Crystal & Symmetry & Method & Mean atomic volume [Å^3/atom] \\
\hline
ordered Si$_{0.5}$Sn$_{0.5}$ & P6$_3$mc & r²SCAN & 27 \\